Calculated properties

According to HSE06 (partly with r2SCAN force constants) + T-matrix and Boltzmann transport, Li_Si in β-silicon carbide (charge -1, 2 unpaired electrons, no free-carrier scattering, 1e20 defects/cm³) (remark: the same calculation in r2SCAN missed its lab check on dopants that give free carriers; the defect's scattering is probably a little low; leaves out scattering by the defect's spin or reorientation; rough, as its electronic state depends on the k-points) has a mean phonon-defect scattering rate from the force-constant change alone (2 THz) of 0.48 ns⁻¹, a mean phonon-defect scattering rate from the force-constant change alone (3 THz) of 2.8 ns⁻¹, a mean phonon-defect scattering rate from the force-constant change alone (4 THz) of 12 ns⁻¹, a mean phonon-defect scattering rate from the force-constant change alone (6 THz) of 240 ns⁻¹, a mean phonon-defect scattering rate from the force-constant change alone (8 THz) of 130 ns⁻¹ and a mean phonon-defect scattering rate from the force-constant change alone (12 THz) of 120 ns⁻¹. According to PBEsol ΔSCF on r2SCAN+rVV10 geometries, a C atom (bonded to 2 H, N and C; one of 4 alike) of intact adsorbed SiH2(NEt2)2 on surface-hydroxylated m-ZrO2(-111) (4.5 OH_br/nm²) (coverage 0.75 per nm²) (remark: not checked against measurements; a bond of the surface opens) has a core-level C 1s binding-energy shift (relative to C bonded to 2 H, N and C in gaseous SiH2(NEt2)2) of -1.23 eV. According to r2SCAN+rVV10, the band of the Al-O stretch of OH bonded to two Al (mixed with the rock of CH3 bonded to Si; antisymmetric Si-C stretch of CH3 bonded to Si; one mode per cell) at the reacting site before the step O-SiMe3* + ZnEt2 → O-ZnEt* + SiMe3Et (earlier: SiMe3(NMe2) binds at O-H and loses NMe2 as HNMe2) on hydroxylated α-Al2O3(0001), with 15.3 bridging OH per nm² (1.4 nm² cell) (remark: such values missed their lab check in r2SCAN+rVV10) has a harmonic wavenumber of 658 cm-1. At the PBEsol ΔSCF on r2SCAN+rVV10 geometries level, a C atom (bonded to 2 H, N and C) of intact adsorbed BuNH2 on hydroxylated (001) face of anatase-phase TiO2 bearing 4.7 terminal OH groups per square nanometer (coverage 0.78 per nm²) (remark: not checked against measurements; the real surface's full reconstruction is left out; at best metastable, as a reacted form is lower) shows a core-level C 1s binding-energy shift (relative to C bonded to 2 H, N and C in gaseous BuNH2) of 0.07 eV. At the HSE06 ΔSCF on r2SCAN geometries level, an In atom (with a share of the trapped electrons; neighbours O at 2.10, 2.28 and 2.30 Å; nearest metal Zn at 2.63 Å; 2.08 Å from the defect) at an O vacancy holding one H (charge -1; as H on metal; the missing O was bonded to 2 In and 2 Zn; nearest metals Zn at 1.8 Å, Zn at 2.0 Å, In at 2.1 Å, In at 2.6 Å and Zn at 3.8 Å) in amorphous InGaZnO4 (remark: not checked against measurements; a learned potential made the glass; it may ionize in a larger cell; metals trap two of the electrons, and in HSE06 such forms are almost never as stable as charge +1; without the cell's charged background, about 0.2 eV higher per unit of positive charge) shows a core-level In 3d binding-energy shift (relative to its element's mean in the defect-free film) of -0.78 eV. At the PBEsol with a finer k-mesh on r2SCAN+rVV10 geometries level, a shorted PbZr0.5Ti0.5O3-based FeCAP (P4mm phase, (001) orientation) with Au(001) electrodes (17 cation planes thick, ending in (Zr,Ti)O2, ordered alloy, fcc Au strained to fit the film, abrupt single-domain model) (remark: the same calculation in HSE06 missed its lab check; sensitive to the k-mesh) shows an electron barrier (interface that the polarization points away from) of 1.54 eV, an electron barrier (interface that the polarization points toward) of 0.44 eV, a hole barrier (interface that the polarization points away from) of 0.87 eV and a hole barrier (interface that the polarization points toward) of 1.97 eV. According to r2SCAN meta-GGA, the Si_Ge-Si_Ge complex in quartz-type germania (charge 0, C1 symmetry, local vibrational mode: the 10th highest of 16, in a phonon gap) (remark: its lab check passed, but had no case like this) has an isotope shift of the harmonic wavenumber (³⁰Si in place of ²⁸Si at both of the defect's Si) of -7.6 cm-1. At the RPBE//rev-vdW-DF2 level, Si2Cl6* → 2 SiCl3* over Si-terminated tetragonal MoSi2(112) bearing 12.1 F atoms/nm² (1.24 nm² cell) (remark: the surface itself rearranges; may include a further rebuilding of the surface; only an estimate, as no saddle converged; the reactant is unbound in this method, so this means little) shows an activation barrier from the adsorbed reactant of 2.40 eV. At the r2SCAN+rVV10 level, the band of the umbrella of CH3 bonded to Al (2 modes per cell) at the reacting site after the step Hf-O-H* + AlMe3 → Hf-O-AlMe2* + CH4 (earlier: HfCl4 binds at O-H and loses Cl as HCl, then H2O replaces the grafted group's Cl with OH, releasing HCl (three times)) on α-cristobalite SiO2(101) surface with 4.9 single silanol groups per nm² (1.6 nm² cell) (remark: such values missed their lab check in r2SCAN+rVV10; the product may have lower forms) shows a harmonic wavenumber (intensity-weighted mean) of 1194 cm-1 and a harmonic wavenumber with D in place of H of 936 cm-1. At the HSE06 hybrid DFT level, a Ge atom (bonded to 1 F at 1.77 Å, 1 O at 1.89 Å and 2 Ge at 2.45 to 2.54 Å; bonded to the added F; 0.1 Å into the amorphous Al2O3 from the interface) at a Ge dangling bond (backed by three Ge) with added F (charge 0; 0.4 Å into the amorphous Al2O3 from the interface) in a stack of Al2O3/Ge(001) (remark: one small model of the interface; the defect has rebonded away from its first site) shows an intrinsic-atomic-orbital (IAO) charge of Ge (ground state) of 0.83 e. At the PW6B95-D3(BJ)//ωB97X-D3(BJ) level, the product complex of the gas-phase reaction CoCp2 + SiCl(OSiH3)3 → CoCpCl + Si(OSiH3)3(cyclo[CHCHCHCHCH]) (doublet; second reactant: a molecular model of a chloride; surface modeled: silica) (remark: not checked against measurements) shows an enthalpy at 298 K relative to the separated reactants of 56.0 kJ/mol. According to r2SCAN meta-GGA, an O atom (bonded to 1 Ga and 2 Zn; 3.95 Å from the defect) at an O vacancy holding two H (charge 0; as two H on metals; the missing O was bonded to 3 Ga; nearest metals Ga at 1.7 Å, Ga at 1.9 Å, Ga at 2.3 Å, Ga at 3.3 Å and Ga at 3.4 Å) in amorphous GaZnO_x (Ga/Zn = 5/1) (remark: not checked against measurements; a learned potential made the glass; with the core hole its sign may differ) has an initial-state O 1s binding-energy shift (relative to its element's mean in the defect-free film) of -0.88 eV and an initial-state O 1s binding-energy shift (relative to the same atom without the defect) of 0.02 eV. At the r2SCAN on r2SCAN+rVV10 geometries level, reacted NF3 (split into N (on Al) and 3 × F (on Al)) on bare Al(111) (coverage 0.91 per nm²) (remark: other products may be lower) shows a work function with the adsorbate of 5.08 eV. At the r2SCAN+rVV10 with HSE06 band edges level, Cl_i in ordered Mg0.75Cd0.25Te [#215] (an ordered alloy) (remark: a lower state may be missing; spin-orbit coupling matters here, and is left out; the host's gap may be too narrow; the guest may have taken a host atom's site) shows a transition level above valence band (+1/-1) of 0.88 eV and a transition level below conduction band (+1/-1) of 1.88 eV. According to RPBE on r2SCAN geometries, Os migration by the vacancy mechanism in TiC [Fm-3m] (on C's site, paired with a vacancy of C, rich limits set by the pure elements or spontaneous vacancies, ignoring other compounds) (remark: the same calculation in r2SCAN missed its lab check; an upper bound; diffusion in real samples may be far faster) has an activation energy of diffusion with equilibrium vacancies (Ti-rich) of 0.98 eV and an activation energy of diffusion with equilibrium vacancies (C-rich) of 1.48 eV. At the RPBE level, an ordinary bond between two Si atoms near the boundary between SiO2 and Si0.75Ge0.25(001) epitaxially strained to Si (1.5 Å into the Si0.75Ge0.25 from interface 1, total charge 0, reaction: Si-Si + H2O → Si-OH + H-Si) (remark: one path at one site in one model; not checked against measurements) shows a reaction energy (final less initial state) of 0.17 eV. According to optB86b-vdW, a bilayer of α-In2Se3-type In2Te3 (fourfold side down) in AbBcA BcCaB stacking (sites lettered from the bottom, anions in capitals) (remark: not checked against measurements; rough, as the gap is nearly or fully closed; a layer's own planes slip at some shifts, so it may keep its form only by symmetry) has a valence band maximum relative to the vacuum above of -5.597 eV and a conduction band minimum relative to the vacuum above of -5.564 eV. At the r2SCAN+rVV10//rev-vdW-DF2 level, TaCl4* on Al3Ta(110) (Al-terminated) with 4.3 I per nm² pre-adsorbed (1.4 nm² cell) (remark: the same calculation in rev-vdW-DF2 missed its lab check on clean surfaces; the layer rearranges into a higher form than its reference, and a lower one may exist; an adsorbed state may be short-lived; the program warned about an electronic state) shows a change in adsorption energy from the clean surface (positive if weaker) of 1.75 eV. At the harmonic transition-state theory on optB88-vdW//rev-vdW-DF2 level, the surface step (CH3)2NNH2* → N(CH3)2* + NH2* on Mo (110) precovered by 1.7 C6H5C2H5 per nm² (1.75 nm² cell, PhEt: ethylbenzene) (remark: the same calculation in rev-vdW-DF2 missed its lab check on clean surfaces' barriers; the search may have missed a lower arrangement of the layer; may be too fast, as any rise to the separated fragments isn't counted) shows a log10 of the forward rate constant in s⁻¹ (200 °C) of 10.2, a log10 of the forward rate constant in s⁻¹ (300 °C) of 10.8 and a log10 of the forward rate constant in s⁻¹ (400 °C) of 11.3. According to r2SCAN molecular dynamics, one impact of a neutral 75 eV Ar atom on bare Ru(0001) (incident along the normal, aimed at a point 0.1 Å from the highest Ru atom, on a line that passes 0.10 Å from Ru at the top and 1.48 Å from Ru 2.0 Å below the top, slab at 0 K, depths below the host's highest atom, negative above it) (remark: one trajectory, not a mean) has a depth of the projectile (at 22.7 fs) of -1.27 Å, a depth of the projectile (at 29.4 fs) of -1.85 Å, a depth of the projectile (at 36.4 fs) of -2.48 Å, a depth of the projectile (at 43.3 fs) of -3.10 Å and a depth of the projectile (at 50.2 fs) of -3.72 Å. At the HSE06 hybrid DFT level, Fe_Al in aluminum nitride (charge -1, spin 2, about Cs symmetry, nucleus: Al with 4 N at 1.84 to 1.91 Å, 3.1 Å from the atom with the most spin, mean of 2 alike) (remark: the isotropic part lacks core polarization) shows a principal ²⁷Al hyperfine value (smallest in size) of 2.25 MHz, a principal ²⁷Al hyperfine value (middle in size) of 2.63 MHz and a principal ²⁷Al hyperfine value (largest in size) of 4.36 MHz. At the HSE06 hybrid DFT level, N-vacancy defect near the interface between Al2SiO5 and GaN(0001) (6.2 Å into the GaN from interface 2, the N face, (000-1), of GaN against Al2SiO5, total charge +1, reaction: the N vacancy + H2 → 2 H on its cations) (remark: one path at one site in one model; the H2 is bound to the site; the start is hardly a minimum; not checked against measurements) shows a forward barrier of 0.00 eV and a reaction energy (final less initial state) of -1.92 eV. At the G0W0@ωB97X-D3(BJ)//ωB97X-D3(BJ) level, gaseous LaBr3 (name: lanthanum tribromide) (remark: not checked against measurements) shows a binding energy of occupied level 1 (counted from the highest, with levels of like energy grouped) of 10.6 eV, a binding energy of occupied level 2 (counted from the highest, with levels of like energy grouped) of 11.0 eV, a binding energy of occupied level 3 (counted from the highest, with levels of like energy grouped) of 11.4 eV, a binding energy of occupied level 4 (counted from the highest, with levels of like energy grouped) of 11.7 eV, a binding energy of occupied level 5 (counted from the highest, with levels of like energy grouped) of 22.7 eV and a binding energy of occupied level 6 (counted from the highest, with levels of like energy grouped) of 23.5 eV. At the r2SCAN-D4//ωB97X-D3(BJ) level, the gas-phase adduct of NiCl2 with Si2Cl6 preceding the silylation step that forms Ni(SiCl3)Cl and SiCl4 (triplet) (remark: not checked against measurements) shows an enthalpy at 298 K relative to the separated reactants of -29.5 kJ/mol. According to ωB97M-V/SMD//B3LYP-D4, the intermediate in the aqueous cleavage of the Sn-O bond of Sn(CH3)2(OH)-OSn(OH)2CH3 (a cluster model of a tin-oxo resist) by H3PO4 (3 further explicit waters, etchant at 1 mol/L, a path on which the metal first binds the new group; at this point: with the bond whole and a new group other than water on the metal) has a Sn-O Wiberg bond order (bond to the leaving group) of 0.30, an intrinsic atomic orbital charge on the central Sn of 1.74 e and an intrinsic atomic orbital charge on the leaving O of -0.86 e. At the r2SCAN+rVV10 level, the etch step *InCl + HCl(g) → *InCl-Cl + H (on 1 P), where Cl is shared with In (HCl splitting its H-Cl bond; once the site has reacted with 1 HCl) on clean InP(110) surface (1.47 nm² cell) (remark: the product is barely a minimum) shows a zero-point correction to the reaction energy (from the separated reactants to the product) of 0.07 eV. At the HSE06 hybrid DFT level, the V_Ge-As_Ge complex in germanium (net spin 1 μB at charge 0 and 0 μB at charge -1) (remark: the spin is unsure; depends on the cell's size; such values missed their lab check) shows a relaxation energy (charge 0, from the geometry of charge -1) of 0.08 eV, a Huang Rhys factor (charge 0, from the geometry of charge -1) of 7.3, an effective phonon energy (charge 0, along the 0/-1 configuration coordinate) of 11 meV, a relaxation energy (charge -1, from the geometry of charge 0) of 0.13 eV, a Huang Rhys factor (charge -1, from the geometry of charge 0) of 9.9 and an effective phonon energy (charge -1, along the 0/-1 configuration coordinate) of 13 meV. At the HSE06 hybrid DFT level, Fe_Hf in ordered Hf0.5Zr0.5O2 [#7] (net spin 5 μB at charge +1 and 6 μB at charge 0) (remark: the same atoms are lower as another defect; the spin is unsure; such values missed their lab check) shows a relaxation energy (charge +1, from the geometry of charge 0) of 0.92 eV, a Huang Rhys factor (charge +1, from the geometry of charge 0) of 24, an effective phonon energy (charge +1, along the +1/0 configuration coordinate) of 31 meV, a relaxation energy (charge 0, from the geometry of charge +1) of 1.32 eV, a Huang Rhys factor (charge 0, from the geometry of charge +1) of 37 and an effective phonon energy (charge 0, along the +1/0 configuration coordinate) of 31 meV. According to HSE06 on r2SCAN geometries, an In atom (neighbours O at 2.17, 2.19, 2.22, 2.22, 2.35 and 2.54 Å; H at 2.13 Å; nearest metal Zn at 3.09 Å; 2.12 Å from the defect) at an O vacancy with one H 2.3 Å away (charge 0; as H on metal; the missing O was bonded to 1 In and 3 Zn; the metals nearest to the vacant site are Zn at 1.7 Å, Zn at 1.8 Å, Zn at 1.8 Å, In at 2.3 Å and Ga at 3.6 Å) in amorphous In-Ga-Zn oxide (In:Ga:Zn = 1:1:4) (remark: not checked against measurements; a learned potential made the glass; it may ionize in a larger cell; this method's Ga and In couplings were 30 to 70% too small in two measured radicals; the isotropic part lacks core polarization; this form is never the stable one in HSE06) has an isotropic ¹¹⁵In hyperfine coupling of 119 MHz, a principal ¹¹⁵In hyperfine value (smallest in size) of 109 MHz, a principal ¹¹⁵In hyperfine value (middle in size) of 110 MHz and a principal ¹¹⁵In hyperfine value (largest in size) of 139 MHz. According to r2SCAN+rVV10 on rescaled PBEsol geometries, adsorbed atomic H on the (111) surface of rhodium metal [#225] (unreconstructed, with the B step (close-packed, with a triangular microfacet), on the vicinal (332) surface with terraces 12.3 Å wide, one H per 8.0 Å of step, with H at the step, bonded to 2 Rh of the step's edge and 1 Rh of the step's foot) (remark: not checked against measurements; run without spin, though the metal is nearly magnetic) has an energy relative to its best terrace site of 0.10 eV. At the RPBE-D3(0) on r2SCAN+rVV10 geometries level, one H atom on freestanding h-BN monolayer with a 6-atom vacancy cluster (one hexagon) (where it lands) shows a net spin moment of 1 μB. According to r2SCAN ΔSCF on r2SCAN+rVV10 geometries, a surface Y atom (bonded to 5 O, and to Cl of the adsorbate; 1.2 Å below the adsorbate-free surface's top heavy atom) beside reacted MoO2Cl2 (split into ClMoO2 (on O and Y) and Cl (on Y)) on Y2O3(111) (bixbyite, hydroxylated, bridging OH: 3.1 nm⁻²) (coverage 0.52 per nm²) (remark: its lab check passed, but had no case like this; other products may be lower; less sure for a transition metal in a compound) has a core-level Y 3d5/2 binding-energy shift (relative to the substrate's own line) of 0.15 eV, an initial-state part of the Y 3d5/2 shift (relative to the substrate's own line) of 0.14 eV and a final-state (screening) part of the Y 3d5/2 shift (relative to the substrate's own line) of 0.01 eV.